Calculated properties

According to DFT-PBEsol, Sn substituting for P (next to 3 Al and 1 Ga) in Ga5Al3N6P2 in Cm (1 in 4) has a substitution energy of 4.01 eV.

According to DFT-r2SCAN, the (100) surface of CdHg4SSe4 in I-4m2 (8.6 Å film) has an ionization energy of 5.65 eV.

At the r²SCAN+rVV10 level, the (101) V5Cr4Zn surface in P4/mmm (11.4 Å thick layer) shows a work function of 3.93 eV.

According to DFT-HSE06, Ga3AlN2As2 in Pm has a density of states within about 0.4 eV of the Fermi level of 0.076 states/eV per atom.

At the PET-MAD-S 1.6+D3(BJ) (machine-learned potential) level, the (010) K2AgVS4 surface in Fddd (12.8 Å thick layer) shows a surface energy of 0.41 J/m².

At the DFT-r2SCAN level, the (11-20) Cu4Al3 surface in R3m (4.1 Å thick layer) shows a work function of 4.42 eV.

At the HSE12s level, the (10-10) surface of ZrTaAlC in P63mc (10.9 Å film) shows a calculated band gap of 0.00 eV.

According to vdW-DF3-opt1, Ba3LaS4 in P2/c has a density of states within about 0.4 eV of the Fermi level of 0.299 states/eV per atom.

According to HSE06+D3(BJ), a neutral hydrogen-site vacancy (V_H) in LaHCl2 in R3m (28 atoms per supercell) has a calculated widest gap near the Fermi level of 3.429 eV, a calculated gap between filled and empty levels of 1.621 eV, a net spin moment of the cell of 1 μB and a largest spin moment on one atom of 0.068 μB.

According to rev-vdW-DF2, CuSn3O4 in I4mm (remark: doubtful: the cell and its end members may not have kept one structure) has an energy of mixing from SnO and CuO in the P4/nmm structure of 29.02 meV/atom.

At the SG4 level, the (010) ZrCoSi surface in Pnma (7.6 Å thick layer) shows a density of states within about 0.2 eV of the Fermi level of 0.885 states/eV per atom.

At the r²SCAN+D3(BJ)-ATM level, substitutional nitrogen on the carbon site (N_C) in MAX-phase Ti2GaC (1 of 8 replaced) shows a substitution energy of -2.13 eV.

According to rev-vdW-DF2, the (10-10) surface of kotulskite (PdTe) in P63/mmc (3.6 Å film) has a work function of 4.88 eV.

At the r²SCAN0 level, a neutral cesium-site vacancy (V_Cs) in CsPbIrH6 in P3m1 (72 atoms per supercell) (remark: doubtful) shows a calculated widest gap near the Fermi level of 1.749 eV.

According to r²SCAN+rVV10, a neutral chlorine-site vacancy (V_Cl) in Li2TlBiCl6 in R-3 (30 atoms per supercell) has a net spin moment of the cell of 1 μB and a largest spin moment on one atom of 0.368 μB.

At the DFT-HSE06 level, a thin film exposing the (001) face of ScIrAl2 (thickness: approx. 14 Å, indexing: ordered cell) shows a density of states within about 0.2 eV of the Fermi level of 0.418 states/eV per atom.